Calculated properties

HSE06 on r2SCAN geometries gives an Mo atom dissolved interstitially in amorphous Y2O3 (charge state q = +2, electron chemical potential at midgap, average over the cells' most stable sites) (remark: not checked against measurements; a learned potential made the glass; an electronic state is unsure; the glass settled further in some cells) a solution energy referenced to the isolated Mo atom of -4.25 eV.
DFT (PBEsol) predicts that Mg at the coincidence interface of Ru(0001) with Ta-terminated WC-type TaN(0001) (one solute atom per 1.01 nm², matched at 16:13 surface cells, rotated by 13.9°, TaN strained by 2.2% and 2.2%) (remark: not checked against measurements; an idealized interface, with no sites tried inside the TaN) has a segregation energy at the most stable site, relative to a substitutional site in bulk Ru (negative = favorable segregation) of -0.36 eV.
hybrid DFT (HSE06) predicts that O on Sb's site in zinc-blende GaSb (space group F-43m) (in its lowest form at each charge) (remark: not checked against measurements) has a relaxation volume at charge +1, Fermi level at the top of the valence band of -22.1 Å³, a relaxation volume of the defect with charge +1, electron chemical potential at the CBM of 2.3 Å³, a ∂E^f/∂ε_biax, (001) plane, tensile ε > 0, q = +1, E_F = VBM of 86 meV/%, a strain derivative of the defect formation energy for uniaxial stress along [110] (tensile strain positive), charge state +1, E_F at the VBM, minimum over defect orientations of -3 meV/% and a strain coefficient of the formation energy (tension positive) for uniaxial loading along [110] with free lateral relaxation, most positive over orientations, charge +1, Fermi level at E_V of 86 meV/%.
HSEsol gives an aluminum–fluorine defect pair (Al_Si–F_O) in hafnon (HfSiO4) (most stable geometry for each charge state) (remark: the supercell may bias an open shell's anisotropy; not checked against measurements) a ∂E^f/∂ε_biax, (001) plane, tensile ε > 0, q = +1, E_F = VBM of -45 meV/%, a strain derivative of the defect formation energy for uniaxial stress along [100] (tensile strain positive), charge state +1, E_F at the VBM, minimum over defect orientations of -22 meV/% and a strain coefficient of the formation energy (tension positive) for uniaxial loading along [100] with free lateral relaxation, most positive over orientations, charge +1, Fermi level at E_V of -21 meV/%.
optB88-vdW//rev-vdW-DF2 gives CH3CHCH2 adsorbed on the Ir(100) surface (remark: the same calculation in rev-vdW-DF2 missed its lab check on binding energies) a Gibbs adsorption energy within the harmonic approximation at 200 °C and 10 Pa of -0.34 eV, a Gibbs adsorption energy within the harmonic approximation at 300 °C and 10 Pa of -0.07 eV and a Gibbs adsorption energy within the harmonic approximation at 400 °C and 10 Pa of 0.19 eV.
DFT (PBEsol) predicts that interstitial B at the (112)[1-10] symmetric tilt grain boundary in C11b MoSi2 (1.22 solute atoms/nm²) (remark: not checked against measurements) has a ΔE_seg, most stable site, referenced to the like site in bulk MoSi2 (negative for binding) of -1.48 eV.
optB88-vdW//rev-vdW-DF2 gives the reaction CH3* → CH2* + H* on Ni-terminated δ-Ni2Si(100) (axes b < a < c) precovered with 7.6 CH3 per nm² (periodic surface cell of 1.05 square nanometres) (remark: the same calculation in rev-vdW-DF2 missed its lab check on clean surfaces' barriers; the layer rearranges into a higher form than its reference, and a lower one may exist; the search may have missed a lower arrangement of the layer) an E_TS − E_IS, with the adsorbed reactant as initial state of 0.66 eV, a reverse activation energy relative to the separately adsorbed products of 0.27 eV and a ΔE_a,app (covered − clean), with gas-phase reference states of 1.11 eV.
LAK on r2SCAN geometries gives an O atom (bonded to 1 In and 3 Zn at 1.89 to 2.12 Å) in amorphous In-Zn oxide (In:Zn = 1:2) (defect-free, quenched sample 7) (remark: such values missed their lab check; a learned potential made the glass) an oxygen-17 quadrupolar coupling C_Q of -0.89 MHz.